Crystal & Space group & Case & Functional & Remark & Result \\
\hline
orthorhombic Hf2InB2 & Cmmm, No. 65 & - & PET-MAD-S 1.6 (machine-learned potential) & doubtful: it relaxed to a cell whose proportions differ from the given one's by over 8% & lowest optical phonon frequency at Γ (imaginary shown as negative) 64.92 cm^-1 \\
tetragonal CaAgCuSi2 & I-4m2, No. 119 & P = 3 GPa & DFT (PBEsol) & - & mean atomic volume 17 Å³ per atom \\
rhombohedral YZnNS & R-3m, No. 166 & - & r2SCAN+D3(BJ) & - & E_form -1.1 eV per atom \\
rhombohedral NbAgCoNi3 & R3m, No. 160 & - & r2SCAN meta-GGA & - & near-Fermi-level density of states (DOS, window half-width ≈ 0.4 eV) 0.828 states/eV per atom; GH 103.7 GPa; Hill-averaged Young's modulus 268.9 GPa; highest zone-center phonon frequency of the computed cell 398.4 cm^-1; ΔE_mix vs. F-43m NbAgCo4 and F-43m NbAgNi4 46.05 meV per atom; VRH Poisson's ratio 0.297 \\
trigonal InGeSbTe3 & P3m1, No. 156 & keeping the InGeGaTe3 lattice & DFT (PBEsol) & - & near-Fermi-level density of states (DOS, window half-width ≈ 0.2 eV) 0.191 states/eV per atom; free-carrier plasma energy averaged over all directions 2.527 eV; ωp (basal plane) 2.676 eV; c-axis Drude plasma frequency 2.198 eV; direction-averaged ρλ 60.24 10⁻¹⁶ Ω m²; resistivity–mean free path product in the basal plane 52.08 10⁻¹⁶ Ω m² \\
trigonal Sr3OS2 & P-3m1, No. 164 & - & DFT-LDA & - & elastic constant C13 45.58 GPa; elastic constant C33 113.4 GPa; elastic constant C44 52.64 GPa; VRH Poisson's ratio 0.263; longitudinal sound velocity vl (polycrystalline) 5.284 km s⁻¹; S-wave velocity of the polycrystalline material 2.999 km s⁻¹ \\
AuAgIn & F-43m & - & rSCAN & - & mean atomic volume 22 Å³ per atom \\
W2O2I7Br & P1 & - & r2SCAN+rVV10 & - & mean atomic volume 30 Å³ per atom \\